Calculated properties

Task: estimate the WC result for MoP (molybdenum monophosphide) in P6̄m2.
Answer: near-Fermi-level density of states (DOS, window half-width ≈ 0.4 eV) 0.421 states/eV per atom

Task: estimate the PBEsol result for Ag₄O₃ in I4₁/amd (on the lattice of Cu4O3).
Answer: near-Fermi-level density of states (DOS, window half-width ≈ 0.4 eV) 0.391 states/eV per atom

Task: estimate the r2SCAN+rVV10 result for TiV3C4 in Pmm2.
Answer: near-Fermi-level density of states (DOS, window half-width ≈ 0.4 eV) 0.544 states/eV per atom

Task: estimate the r2SCAN+SOC result for NbN (niobium mononitride) in Pm3̄m.
Answer: near-Fermi-level density of states (DOS, window half-width ≈ 0.4 eV) 0.696 states/eV per atom

Task: estimate the r²SCAN result for Sc4Hf2AlInC2 in I4/mmm.
Answer: near-Fermi-level density of states (DOS, window half-width ≈ 0.4 eV) 0.383 states/eV per atom, frequency of the highest optical mode at Γ in the computed cell 574.3 cm^-1 and ΔH_mix relative to Sc₂HfInC (P4/mmm) and Sc₂HfAlC (P4/mmm) 1.160 meV/atom

Q: What does r2SCAN+D3(BJ) give for SrGa4 in Fmmm (remark: doubtful)?
A: The near-Fermi-level density of states (DOS, window half-width ≈ 0.4 eV) is 0.193 states/eV per atom.

Task: estimate the LDA result for Fe₆Co₃SiGe₂ in C2/m.
Answer: near-Fermi-level density of states (DOS, window half-width ≈ 0.4 eV) 1.178 states/eV per atom, electron spin polarization in an energy window around EF -54.28 % and maximum local spin moment 2.193 μ_B

Task: estimate the r2SCAN+SOC result for Ti₃SiN₂ in P6₃/mmc (on the lattice of Ti3GeN2).
Answer: near-Fermi-level density of states (DOS, window half-width ≈ 0.4 eV) 0.402 states/eV per atom

Task: estimate the r²SCAN result for Fe₃Ni₅ in P2/m.
Answer: near-Fermi-level density of states (DOS, window half-width ≈ 0.4 eV) 0.727 states/eV per atom, electron spin polarization in an energy window around EF -62.48 %, frequency of the highest optical mode at Γ in the computed cell 291.7 cm^-1 and maximum local spin moment 3.075 μ_B

Task: estimate the OFR2 result for HfZr₅N₆ in P4/mmm.
Answer: near-Fermi-level density of states (DOS, window half-width ≈ 0.4 eV) 0.319 states/eV per atom

Task: estimate the GAM result for BaGaSi in P6̄m2.
Answer: near-Fermi-level density of states (DOS, window half-width ≈ 0.4 eV) 0.532 states/eV per atom

Task: estimate the M06-SX result for HfPd2Al in P63/mmc.
Answer: near-Fermi-level density of states (DOS, window half-width ≈ 0.4 eV) 0.352 states/eV per atom

Q: What does SCAN give for LaTa₂Ir₂ in Fmmm?
A: The near-Fermi-level density of states (DOS, window half-width ≈ 0.4 eV) is 0.572 states/eV per atom.

Q: What does HSE06 give for Fe₃Co₂Ni in P2/m (remark: doubtful: the cell isn't fully relaxed)?
A: The near-Fermi-level density of states (DOS, window half-width ≈ 0.4 eV) is 0.287 states/eV per atom, the electron spin polarization in an energy window around EF is -21.53 % and the maximum local spin moment is 3.411 μ_B.

Q: What does PBEsol give for Au₂InBi₂Sb in P4̄m2?
A: The near-Fermi-level density of states (DOS, window half-width ≈ 0.4 eV) is 0.428 states/eV per atom and the frequency of the highest optical mode at Γ in the computed cell is 121.2 cm^-1.

Q: What does PBEsol give for GaAl₅N₅P in P3m1 (+1% biaxial strain in the (0001) plane)?
A: The near-Fermi-level density of states (DOS, window half-width ≈ 0.4 eV) is 0.081 states/eV per atom, the strain energy per atom is 2.420 meV/atom and the average in-plane stress (σxx + σyy)/2 (tensile > 0) is 3.254 GPa.

Q: What does N12 give for Nb₂VWAl₂ in C2/m?
A: The near-Fermi-level density of states (DOS, window half-width ≈ 0.4 eV) is 0.797 states/eV per atom and the ΔH_mix relative to NbVAl (Imma) and NbWAl (Imma) is -3.807 meV/atom.

Task: estimate the OFR2 result for Mg2RuInGa2 in C2/m.
Answer: near-Fermi-level density of states (DOS, window half-width ≈ 0.4 eV) 0.413 states/eV per atom

Task: estimate the HISS result for NbRu2RhAl2 in P2/m.
Answer: near-Fermi-level density of states (DOS, window half-width ≈ 0.4 eV) 0.090 states/eV per atom

Q: What does r²SCAN give for Hf₂Al in Amm2?
A: The near-Fermi-level density of states (DOS, window half-width ≈ 0.4 eV) is 0.581 states/eV per atom and the frequency of the highest optical mode at Γ in the computed cell is 337.6 cm^-1.

Task: estimate the MS-B86bl result for Ti₂Mg in C2/m (remark: doubtful: the average over energy may be far from the value at the Fermi level itself, and can even change the other way).
Answer: near-Fermi-level density of states (DOS, window half-width ≈ 0.4 eV) 0.738 states/eV per atom

Q: What does PBEsol give for TiVNb₂O₈ in Immm?
A: The near-Fermi-level density of states (DOS, window half-width ≈ 0.4 eV) is 0.467 states/eV per atom, the electron spin polarization in an energy window around EF is 48.96 %, the Voigt–Reuss–Hill shear modulus is 99.74 GPa, the E_VRH is 261.3 GPa, the frequency of the highest optical mode at Γ in the computed cell is 690.2 cm^-1 and the maximum local spin moment is 1.412 μ_B.

Q: What does HSE06 give for Hf2MoPd in Cmmm?
A: The near-Fermi-level density of states (DOS, window half-width ≈ 0.4 eV) is 0.510 states/eV per atom.

Q: What does HSE06 give for Y₈Si₅C in I4̄ (-1.2% biaxial strain in the (001) plane)?
A: The near-Fermi-level density of states (DOS, window half-width ≈ 0.4 eV) is 0.264 states/eV per atom, the strain energy per atom is 4.055 meV/atom and the average in-plane stress (σxx + σyy)/2 (tensile > 0) is -2.407 GPa.

Q: What does r²SCAN give for WTi5C3N3 in P4mm?
A: The near-Fermi-level density of states (DOS, window half-width ≈ 0.4 eV) is 0.304 states/eV per atom.

Task: estimate the WC result for TiSi₄TaC₆ in P3m1 (remark: doubtful: the average over energy may be far from the value at the Fermi level itself, and can even change the other way).
Answer: near-Fermi-level density of states (DOS, window half-width ≈ 0.4 eV) 0.174 states/eV per atom

Task: estimate the GAM result for TiNbMoAl in P4mm.
Answer: near-Fermi-level density of states (DOS, window half-width ≈ 0.4 eV) 0.596 states/eV per atom

Task: estimate the HSEsol result for LaMnCoGe2 in I-4m2.
Answer: near-Fermi-level density of states (DOS, window half-width ≈ 0.4 eV) 0.307 states/eV per atom, electron spin polarization in an energy window around EF -37.31 % and maximum local spin moment 4.074 μ_B

Q: What does HSE06 give for CuIn2Sn2 in Fmm2?
A: The near-Fermi-level density of states (DOS, window half-width ≈ 0.4 eV) is 0.407 states/eV per atom.

Task: estimate the PBEsol result for In₄NSb₂As in Pm.
Answer: near-Fermi-level density of states (DOS, window half-width ≈ 0.4 eV) 0.146 states/eV per atom, Voigt–Reuss–Hill shear modulus 23.04 GPa, E_VRH 60.67 GPa, frequency of the highest optical mode at Γ in the computed cell 469.6 cm^-1, ΔH_mix relative to In₄NSb₃ (Pmm2) and In₄NAs₃ (Pmm2) -1.497 meV/atom and Poisson's ratio (Hill) 0.317

Q: What does r²SCAN give for PdAu₂Cu₉ in P3̄m1?
A: The near-Fermi-level density of states (DOS, window half-width ≈ 0.4 eV) is 0.262 states/eV per atom.

Q: What does r²SCAN give for MoWIrCu in F222?
A: The near-Fermi-level density of states (DOS, window half-width ≈ 0.4 eV) is 0.894 states/eV per atom, the frequency of the highest optical mode at Γ in the computed cell is 230.1 cm^-1 and the ΔH_mix relative to W₂IrCu (I4/mmm) and Mo₂IrCu (I4/mmm) is -4.916 meV/atom.